{"formula": "ordered Cd0.75Zn0.25Te", "sg": "P3m1", "xc": "PBEsol", "hole effective mass (harmonic mean over directions) [m₀]": 0.173}
{"formula": "ordered PbI0.25Cl1.75", "sg": "Pm", "xc": "vdW-DF-cx", "hole effective mass (harmonic mean over directions) [m₀]": 1.991}
{"formula": "ordered Sn0.5Ge0.5Bi2Te4", "case": "sheet", "xc": "revTPSS", "hole effective mass (harmonic mean over directions) [m₀]": 0.618}
{"formula": "monoclinic NiP2", "sg": "C2/c", "case": "-0.8% biaxial strain in the (100) plane", "xc": "LDA", "remark": "doubtful: the gap is so narrow that the bands may be inverted", "hole effective mass (harmonic mean over directions) [m₀]": 0.102}
{"formula": "Na6BiSbO8", "sg": "P2", "case": "-3% biaxial strain in the (100) plane", "xc": "PBEsol", "remark": "doubtful", "hole effective mass (harmonic mean over directions) [m₀]": 4.342}
{"formula": "ordered Sn0.125Si0.875C", "sg": "Pm", "case": "+6.75% shear strain between [010] and [001]", "xc": "LDA", "hole effective mass (harmonic mean over directions) [m₀]": 0.678, "E(ε) − E(0) [meV per atom]": 22.71, "σ_shear [GPa]": 10.04}
{"formula": "ScGa2AlN4", "sg": "Pm", "case": "+2% uniaxial strain along [010], other dimensions held", "xc": "revPBE", "remark": "doubtful", "hole effective mass (harmonic mean over directions) [m₀]": 4.828}
{"formula": "ordered Ga0.5Al0.5BN2", "sg": "Amm2", "case": "-1% uniaxial strain along [100]", "xc": "LDA", "hole effective mass (harmonic mean over directions) [m₀]": 0.633}
{"formula": "YSc2In2N5", "sg": "R3m", "xc": "PBE", "hole effective mass (harmonic mean over directions) [m₀]": 0.429}
{"formula": "Pb2HfSnO6", "sg": "P4/mmm", "xc": "PBEsol", "remark": "doubtful", "hole effective mass (harmonic mean over directions) [m₀]": 1.691}
{"formula": "LiNbS3", "sg": "R3c", "case": "-4.5% biaxial strain in the (0001) plane", "xc": "r²SCAN+D3(BJ)-ATM", "hole effective mass (harmonic mean over directions) [m₀]": 0.585, "E(ε) − E(0) [meV per atom]": 25.71, "avg. in-plane stress (+ = tension) [GPa]": -5.021}
{"formula": "Mg3CdZn2O6", "sg": "Cm", "case": "+2% biaxial strain in the (001) plane", "xc": "PBE", "remark": "doubtful", "hole effective mass (harmonic mean over directions) [m₀]": 0.969}
{"formula": "Ge2In2O5", "sg": "P-3m1", "xc": "r²SCAN+rVV10", "hole effective mass (harmonic mean over directions) [m₀]": 1.190}
{"formula": "AgInAsI", "sg": "R3m", "case": "-4.5% biaxial strain in the (11-20) plane, other dimensions held", "xc": "LDA", "remark": "doubtful: the gap is so narrow that the bands may be inverted", "hole effective mass (harmonic mean over directions) [m₀]": 0.075}
{"formula": "BaHfSn2O7", "sg": "Imma", "xc": "r2SCAN", "hole effective mass (harmonic mean over directions) [m₀]": 0.993}
{"formula": "SnGeO4", "sg": "I41md", "xc": "revPBE+D3", "hole effective mass (harmonic mean over directions) [m₀]": 1.447}
{"formula": "SnZn2O3", "sg": "P3m1", "xc": "r2SCAN", "remark": "doubtful: the gap is so narrow that the bands may be inverted", "hole effective mass (harmonic mean over directions) [m₀]": 0.763}
{"formula": "CrAsO4", "sg": "Cmcm", "xc": "SCAN", "remark": "not the ground state", "hole effective mass (harmonic mean over directions) [m₀]": 2.166, "largest single-site spin moment (m_max) [Bohr magnetons]": 2.827}
{"formula": "ordered Mg0.5Zn0.5O", "sg": "P3m1", "case": "-1% biaxial strain in the (0001) plane", "xc": "PW91", "hole effective mass (harmonic mean over directions) [m₀]": 0.844, "E(ε) − E(0) [meV per atom]": 1.636, "avg. in-plane stress (+ = tension) [GPa]": -2.047}
{"formula": "Ca5As3H", "sg": "P6_3/mcm", "xc": "GLLB-SC", "hole effective mass (harmonic mean over directions) [m₀]": 0.262}
{"formula": "Pb3HfZr2O9", "sg": "P3m1", "xc": "PBEsol", "hole effective mass (harmonic mean over directions) [m₀]": 0.847}
{"formula": "ordered Sc0.6In0.2Al0.2N", "sg": "R3m", "xc": "LDA", "hole effective mass (harmonic mean over directions) [m₀]": 0.594}
{"formula": "brookite (TiO2)", "case": "+1% biaxial strain in the (001) plane, other dimensions held", "measured": "unstrained TiO2 (anatase, I41/amd): hole mass = 0.8 m_e", "xc": "RPBE", "hole effective mass (harmonic mean over directions) [m₀]": 1.546}
{"formula": "LiGaS2", "sg": "R3m", "xc": "revPBE+D3(BJ)", "hole effective mass (harmonic mean over directions) [m₀]": 0.775}
{"formula": "HfZr2S6", "sg": "P-3m1", "case": "+2.25% shear strain between [1-100] and [11-20]", "xc": "r²SCAN+D3(BJ)", "hole effective mass (harmonic mean over directions) [m₀]": 0.781, "E(ε) − E(0) [meV per atom]": 2.114, "σ_shear [GPa]": 1.338}
{"formula": "BaSrHfPbO6", "sg": "Pmm2", "xc": "vdW-DF2", "remark": "doubtful", "hole effective mass (harmonic mean over directions) [m₀]": 1.500}
{"formula": "GaAl2N3", "sg": "P3m1", "xc": "LDA", "hole effective mass (harmonic mean over directions) [m₀]": 0.712}
{"formula": "ordered Sn0.5Ge0.5Se0.5S1.5", "sg": "P1", "case": "-0.5% uniaxial strain along [001]", "xc": "PBE", "remark": "doubtful", "hole effective mass (harmonic mean over directions) [m₀]": 0.824}
{"formula": "LuGa2AlS6", "sg": "R3", "case": "+1.5% biaxial strain in the (0001) plane", "xc": "PBEsol", "hole effective mass (harmonic mean over directions) [m₀]": 0.770, "E(ε) − E(0) [meV per atom]": 4.339, "avg. in-plane stress (+ = tension) [GPa]": 2.455}
{"formula": "cubic Cs2AgSbBr6", "xc": "PBE", "hole effective mass (harmonic mean over directions) [m₀]": 0.378, "modulus of rigidity (Hill average) [GPa]": 7.58, "polycrystalline Young's modulus (Hill) [GPa]": 20.31, "elastic stiffness constant C11 [GPa]": 32.35, "elastic stiffness constant C12 [GPa]": 15.52}
{"formula": "Si5Ge3", "sg": "P-43m", "case": "+2.4% biaxial strain in the (111) plane", "xc": "revPBE", "hole effective mass (harmonic mean over directions) [m₀]": 0.154}
{"formula": "Ti2Si3C5", "sg": "R3m", "case": "+2.4% biaxial strain in the (0001) plane", "xc": "r2SCAN", "hole effective mass (harmonic mean over directions) [m₀]": 2.139, "E(ε) − E(0) [meV per atom]": 17.08, "avg. in-plane stress (+ = tension) [GPa]": 9.699}